{"formula": "non-crystalline Ga-Zn oxide of metal composition Ga:Zn = 1:5", "case": "O atom (of a hydroxyl; neighbours Zn at 2.01 Å (which has 4 O), Zn at 2.03 Å (4 O), Zn at 2.07 Å (4 O); H at 0.968 Å; 0.97 Å from the defect) at interstitial H (charge +1; as a hydroxyl; nearest metals Zn at 2.3 Å, Zn at 2.5 Å, Zn at 2.5 Å, Zn at 2.6 Å and Zn at 2.7 Å)", "xc": "r2SCAN with a full core hole", "remark": "such values missed their lab check; a learned potential made the glass", "ΔE_onset (O K-edge XAS, relative to the same atom without the defect) [eV]": 1.46, "O K-edge NEXAFS centroid shift referenced to the same atom without the defect [eV]": 1.01}
{"formula": "amorphous Ga2O3", "case": "O atom (neighbours Ga at 1.81 Å (which has 4 O), Ga at 1.85 Å (5 O), Ga at 1.96 Å (3 O); 2.5 Å from the defect) at an O vacancy (charge 0; the missing O was bonded to 2 Ga; nearest metals Ga at 1.4 Å, Ga at 1.6 Å, Ga at 2.7 Å, Ga at 3.6 Å and Ga at 3.6 Å)", "xc": "r2SCAN with a full core hole", "remark": "such values missed their lab check; a learned potential made the glass", "ΔE_onset (O K-edge XAS, relative to the same atom without the defect) [eV]": -0.11, "O K-edge NEXAFS centroid shift referenced to the same atom without the defect [eV]": -0.04}
{"formula": "non-crystalline In-Zn oxide of metal composition In:Zn = 1:5", "case": "O atom (neighbours Zn at 1.94 Å (which has 4 O), Zn at 2.02 Å (4 O), In at 2.11 Å (5 O), In at 2.31 Å (5 O); 2.4 Å from the defect) at an O vacancy (charge +2; the missing O was bonded to 2 In and 2 Zn; nearest metals Zn at 2.3 Å, Zn at 2.4 Å, In at 2.4 Å, In at 2.7 Å and Zn at 2.9 Å)", "xc": "LAK with a full core hole on r2SCAN geometries", "remark": "such values missed their lab check; a learned potential made the glass", "ΔE_onset (O K-edge XAS, relative to the same atom without the defect) [eV]": 0.00, "O K-edge NEXAFS centroid shift referenced to the same atom without the defect [eV]": -0.32}
{"formula": "a-InGaZnO4 (cooling rate 270 K/ps)", "case": "O atom (neighbours Ga at 1.86 Å (which has 4 O), Zn at 1.96 Å (5 O), In at 2.22 Å (6 O), In at 2.30 Å (5 O); 1.55 Å from the defect) at an O vacancy (charge +2; the missing O was bonded to 3 In and 1 Zn; nearest metals In at 1.8 Å, Zn at 2.2 Å, In at 2.4 Å, In at 2.6 Å and Zn at 3.3 Å)", "xc": "LAK with a full core hole on r2SCAN geometries", "remark": "such values missed their lab check; a learned potential made the glass; includes a lasting rearrangement of the glass", "ΔE_onset (O K-edge XAS, relative to the same atom without the defect) [eV]": 0.36, "O K-edge NEXAFS centroid shift referenced to the same atom without the defect [eV]": 0.18}
{"formula": "amorphous In-Zn oxide (In:Zn = 1:1)", "case": "O atom (of a hydroxyl; neighbours Zn at 1.90 Å (which has 4 O), Zn at 2.03 Å (4 O), In at 2.35 Å (5 O); H at 1.002 Å; 1.0 Å from the defect) at interstitial H (charge +1; as a hydroxyl; nearest metals Zn at 2.5 Å, Zn at 2.5 Å, In at 2.7 Å, In at 3.0 Å and In at 3.0 Å)", "xc": "r2SCAN with half a core hole", "remark": "such values missed their lab check; a learned potential made the glass", "ΔE_onset (O K-edge XAS, relative to the same atom without the defect) [eV]": 2.42, "O K-edge NEXAFS centroid shift referenced to the same atom without the defect [eV]": 1.48}
{"formula": "amorphous In-Ga-Zn oxide (In:Ga:Zn = 10:1:1)", "case": "O atom (of a hydroxyl; neighbours Zn at 1.99 Å (which has 5 O), In at 2.25 Å (6 O), In at 2.33 Å (5 O); H at 0.988 Å; 0.99 Å from the defect) at interstitial H (charge +1; as a hydroxyl; nearest metals Zn at 2.5 Å, In at 2.8 Å, In at 2.9 Å, In at 2.9 Å and In at 3.0 Å)", "xc": "r2SCAN with a full core hole", "remark": "such values missed their lab check; a learned potential made the glass", "ΔE_onset (O K-edge XAS, relative to the same atom without the defect) [eV]": 2.08, "O K-edge NEXAFS centroid shift referenced to the same atom without the defect [eV]": 1.11}
{"formula": "non-crystalline Ga-Zn oxide of metal composition Ga:Zn = 1:2", "case": "O atom (neighbours Zn at 1.95 Å (which has 4 O), Zn at 1.98 Å (3 O), Ga at 2.00 Å (4 O), Zn at 2.10 Å (4 O); 2.28 Å from the defect) at an O vacancy (charge 0; the missing O was bonded to 2 Ga and 2 Zn; nearest metals Ga at 1.5 Å, Zn at 1.5 Å, Ga at 1.9 Å, Zn at 2.9 Å and Ga at 3.5 Å)", "xc": "r2SCAN with half a core hole", "remark": "such values missed their lab check; a learned potential made the glass", "ΔE_onset (O K-edge XAS, relative to the same atom without the defect) [eV]": -0.42, "O K-edge NEXAFS centroid shift referenced to the same atom without the defect [eV]": -0.18}
{"formula": "non-crystalline In-Zn oxide of metal composition In:Zn = 2:1", "case": "O atom (of a hydroxyl; neighbours In at 2.25 Å (which has 6 O), In at 2.29 Å (6 O), In at 2.30 Å (6 O); H at 0.983 Å; 0.98 Å from the defect) at interstitial H (charge +1; as a hydroxyl; nearest metals Zn at 2.4 Å, In at 2.5 Å, In at 2.6 Å, In at 2.7 Å and Zn at 2.8 Å)", "xc": "r2SCAN with half a core hole", "remark": "such values missed their lab check; a learned potential made the glass", "ΔE_onset (O K-edge XAS, relative to the same atom without the defect) [eV]": 2.29, "O K-edge NEXAFS centroid shift referenced to the same atom without the defect [eV]": 1.33}
{"formula": "amorphous Ga-Zn oxide (Ga:Zn = 1:1)", "case": "O atom (neighbours Ga at 1.84 Å (which has 4 O), Ga at 1.85 Å (4 O), Zn at 1.93 Å (4 O); 3.76 Å from the defect) at an O vacancy (charge +2; the missing O was bonded to 2 Ga and 1 Zn; nearest metals Ga at 1.9 Å, Zn at 2.0 Å, Ga at 2.7 Å, Ga at 3.3 Å and Zn at 3.4 Å)", "xc": "r2SCAN with half a core hole", "remark": "such values missed their lab check; a learned potential made the glass", "ΔE_onset (O K-edge XAS, relative to the same atom without the defect) [eV]": -0.20, "O K-edge NEXAFS centroid shift referenced to the same atom without the defect [eV]": 0.50}
{"formula": "amorphous oxide with a metal composition of In:Ga:Zn = 2:1:3", "case": "O atom (of a hydroxyl; neighbours Zn at 2.01 Å (which has 5 O), Zn at 2.01 Å (4 O), Zn at 2.02 Å (4 O); H at 0.971 Å; 0.97 Å from the defect) at interstitial H (charge +1; as a hydroxyl; nearest metals Zn at 2.2 Å, Zn at 2.4 Å, Zn at 2.4 Å, Zn at 2.5 Å and Zn at 3.2 Å)", "xc": "r2SCAN with a full core hole", "remark": "such values missed their lab check; a learned potential made the glass; includes a lasting rearrangement of the glass", "ΔE_onset (O K-edge XAS, relative to the same atom without the defect) [eV]": 1.58, "O K-edge NEXAFS centroid shift referenced to the same atom without the defect [eV]": 0.81}
{"formula": "amorphous oxide with a metal composition of In:Ga:Zn = 3:2:1", "case": "O atom (neighbours Ga at 1.79 Å (which has 4 O), Zn at 1.99 Å (5 O), In at 2.17 Å (6 O); 3.92 Å from the defect) at an O vacancy (charge 0; the missing O was bonded to 2 In, 1 Ga and 1 Zn; nearest metals In at 1.7 Å, Ga at 1.8 Å, Zn at 2.2 Å, In at 2.4 Å and In at 3.4 Å)", "xc": "r2SCAN with half a core hole", "remark": "such values missed their lab check; a learned potential made the glass", "ΔE_onset (O K-edge XAS, relative to the same atom without the defect) [eV]": -0.41, "O K-edge NEXAFS centroid shift referenced to the same atom without the defect [eV]": 0.10}
{"formula": "non-crystalline In-Zn oxide of metal composition In:Zn = 1:2", "case": "O atom (neighbours Zn at 1.86 Å (which has 3 O), Zn at 1.90 Å (4 O), Zn at 1.94 Å (4 O); 3.28 Å from the defect) at an O vacancy (charge 0; the missing O was bonded to 1 In and 3 Zn; nearest metals In at 1.3 Å, Zn at 1.7 Å, Zn at 2.4 Å, Zn at 2.6 Å and Zn at 3.5 Å)", "xc": "r2SCAN with half a core hole", "remark": "such values missed their lab check; a learned potential made the glass", "ΔE_onset (O K-edge XAS, relative to the same atom without the defect) [eV]": -0.94, "O K-edge NEXAFS centroid shift referenced to the same atom without the defect [eV]": 0.33}
{"formula": "non-crystalline In-Zn oxide of metal composition In:Zn = 1:3", "case": "O atom (of a hydroxyl; neighbours Zn at 2.04 Å (which has 4 O), Zn at 2.05 Å (4 O), In at 2.21 Å (6 O); H at 1.005 Å; 1.01 Å from the defect) at interstitial H (charge +1; as a hydroxyl; nearest metals Zn at 2.3 Å, Zn at 2.4 Å, In at 2.7 Å, Zn at 2.9 Å and Zn at 3.2 Å)", "xc": "LAK with a full core hole on r2SCAN geometries", "remark": "such values missed their lab check; a learned potential made the glass; includes a lasting rearrangement of the glass", "ΔE_onset (O K-edge XAS, relative to the same atom without the defect) [eV]": 1.72, "O K-edge NEXAFS centroid shift referenced to the same atom without the defect [eV]": 1.32}
{"formula": "non-crystalline In-Ga oxide of metal composition In:Ga = 2:1", "case": "hydroxyl's O at interstitial H (charge +1)", "xc": "LAK with a full core hole on r2SCAN geometries", "remark": "such values missed their lab check; a learned potential made the glass; some sites include a lasting rearrangement of the glass", "per-atom defect-induced shift of the O K-edge onset, averaged over the 11 O sites coordinated by 3 In [eV]": 2.13, "average defect-induced shift in the oxygen K-edge absorption onset over the 3 sites with 1 In and 1 Ga bonded neighbours, each referenced to the same atom without the defect [eV]": 1.74, "average defect-induced shift in the oxygen K-edge absorption onset over the 7 sites with 1 In and 2 Ga bonded neighbours, each referenced to the same atom without the defect [eV]": 1.82, "33-site average of the O K-edge NEXAFS centroid shift with respect to the same atom in the defect-free cell [eV]": 0.93, "shift of the intensity-weighted mean energy of the oxygen K-edge absorption from the same atom's defect-free value, minimum over 33 sites [eV]": 0.30, "O K-edge absorption centroid shift relative to the same atom without the defect, maximum over 33 sites [eV]": 1.47}
{"formula": "amorphous In-Ga oxide (In:Ga = 1:5)", "case": "O atom (of a hydroxyl; neighbours Ga at 2.07 Å (which has 5 O), In at 2.24 Å (6 O), In at 2.26 Å (6 O); H at 0.978 Å; 0.98 Å from the defect) at interstitial H (charge +1; as a hydroxyl; nearest metals In at 2.4 Å, Ga at 2.5 Å, In at 2.6 Å, Ga at 3.0 Å and Ga at 3.4 Å)", "xc": "LAK with a full core hole on r2SCAN geometries", "remark": "such values missed their lab check; a learned potential made the glass", "ΔE_onset (O K-edge XAS, relative to the same atom without the defect) [eV]": 1.89, "O K-edge NEXAFS centroid shift referenced to the same atom without the defect [eV]": 0.78}
{"formula": "amorphous In-Ga-Zn oxide (In:Ga:Zn = 1:1:2)", "case": "O atom (of those within 4 Å) whose 1s level changes most at an O vacancy (charge 0)", "xc": "r2SCAN with a full core hole", "remark": "such values missed their lab check; a learned potential made the glass; some sites may ionize in a larger cell; some sites aren't minima in HSE06; some sites include a lasting rearrangement of the glass", "average defect-induced shift in the absorption onset of the O K edge, same atom with and without the defect, for the 3 absorbing sites bonded to 1 In, 1 Ga and 1 Zn [eV]": 0.00, "average defect-induced shift in the absorption onset of the O K edge, same atom with and without the defect, for the 7 absorbing sites bonded to 1 In, 1 Ga and 2 Zn [eV]": -0.11, "average defect-induced shift in the oxygen K-edge absorption onset over the 3 sites with 1 In and 3 Zn bonded neighbours, each referenced to the same atom without the defect [eV]": -0.15, "32-site average of the O K-edge NEXAFS centroid shift with respect to the same atom in the defect-free cell [eV]": 0.00, "shift of the intensity-weighted mean energy of the oxygen K-edge absorption from the same atom's defect-free value, minimum over 32 sites [eV]": -0.38, "O K-edge absorption centroid shift relative to the same atom without the defect, maximum over 32 sites [eV]": 0.67}
{"formula": "amorphous oxide with a metal composition of In:Ga:Zn = 2:1:2", "case": "O atom (of a hydroxyl; neighbours In at 2.07 Å (which has 6 O), In at 2.17 Å (5 O); H at 0.979 Å; 0.98 Å from the defect) at interstitial H (charge +1; as a hydroxyl; nearest metals In at 2.5 Å, In at 2.5 Å, In at 2.7 Å, Zn at 3.0 Å and In at 3.3 Å)", "xc": "r2SCAN with a full core hole", "remark": "such values missed their lab check; a learned potential made the glass", "ΔE_onset (O K-edge XAS, relative to the same atom without the defect) [eV]": 1.77, "O K-edge NEXAFS centroid shift referenced to the same atom without the defect [eV]": 0.93}
{"formula": "amorphous oxide with a metal composition of In:Ga:Zn = 4:1:1", "case": "O atom (of a hydroxyl; neighbours Zn at 2.06 Å (which has 4 O), Zn at 2.15 Å (4 O), In at 2.25 Å (6 O); H at 0.973 Å; 0.97 Å from the defect) at interstitial H (charge +1; as a hydroxyl; nearest metals Zn at 2.4 Å, Zn at 2.5 Å, In at 2.6 Å, Ga at 2.6 Å and Ga at 2.8 Å)", "xc": "r2SCAN with half a core hole", "remark": "such values missed their lab check; a learned potential made the glass", "ΔE_onset (O K-edge XAS, relative to the same atom without the defect) [eV]": 2.59, "O K-edge NEXAFS centroid shift referenced to the same atom without the defect [eV]": 1.12}
{"formula": "amorphous oxide with a metal composition of In:Ga:Zn = 1:4:1", "case": "O atom (neighbours Ga at 1.80 Å (which has 4 O), Ga at 2.03 Å (3 O), In at 2.11 Å (5 O); 3.17 Å from the defect) at an O vacancy (charge 0; the missing O was bonded to 1 In and 3 Ga; nearest metals Ga at 1.5 Å, Ga at 2.0 Å, Ga at 2.4 Å, In at 2.5 Å and Ga at 3.2 Å)", "xc": "r2SCAN with half a core hole", "remark": "such values missed their lab check; a learned potential made the glass", "ΔE_onset (O K-edge XAS, relative to the same atom without the defect) [eV]": -0.83, "O K-edge NEXAFS centroid shift referenced to the same atom without the defect [eV]": -0.14}
{"formula": "non-crystalline Ga-Zn oxide of metal composition Ga:Zn = 5:1", "case": "O atom (of a hydroxyl; neighbours Ga at 1.88 Å (which has 4 O), Ga at 1.91 Å (5 O); H at 0.997 Å; 1.0 Å from the defect) at interstitial H (charge +1; as a hydroxyl; nearest metals Ga at 2.5 Å, Ga at 2.6 Å, Ga at 2.6 Å, Ga at 2.7 Å and Ga at 3.3 Å)", "xc": "r2SCAN with a full core hole", "remark": "such values missed their lab check; a learned potential made the glass; includes a lasting rearrangement of the glass", "ΔE_onset (O K-edge XAS, relative to the same atom without the defect) [eV]": 0.83, "O K-edge NEXAFS centroid shift referenced to the same atom without the defect [eV]": 1.13}
{"formula": "non-crystalline In-Ga oxide of metal composition In:Ga = 1:2", "case": "O atom (of a hydroxyl; neighbours Ga at 1.87 Å (which has 4 O), Ga at 1.96 Å (6 O); H at 0.976 Å; 0.98 Å from the defect) at interstitial H (charge +1; as a hydroxyl; nearest metals Ga at 2.4 Å, Ga at 2.5 Å, In at 3.0 Å, Ga at 3.2 Å and Ga at 3.3 Å)", "xc": "r2SCAN with a full core hole", "remark": "such values missed their lab check; a learned potential made the glass; includes a lasting rearrangement of the glass", "ΔE_onset (O K-edge XAS, relative to the same atom without the defect) [eV]": 2.22, "O K-edge NEXAFS centroid shift referenced to the same atom without the defect [eV]": 0.92}
{"formula": "non-crystalline Ga-Zn oxide of metal composition Ga:Zn = 2:1", "case": "O atom (of a hydroxyl; neighbours Ga at 1.90 Å (which has 4 O), Ga at 1.93 Å (4 O); H at 1.000 Å; 1.0 Å from the defect) at interstitial H (charge +1; as a hydroxyl; nearest metals Ga at 2.4 Å, Zn at 2.5 Å, Ga at 2.5 Å, Ga at 2.6 Å and Zn at 3.3 Å)", "xc": "r2SCAN with half a core hole", "remark": "such values missed their lab check; a learned potential made the glass", "ΔE_onset (O K-edge XAS, relative to the same atom without the defect) [eV]": 2.33, "O K-edge NEXAFS centroid shift referenced to the same atom without the defect [eV]": 1.80}